First-principles data

## PdPt2Al (No. 123)
RPA@r²SCAN results
E_mix (ref. Pt3Al and Pd3Al, both Pm-3m): -2.993 meV/atom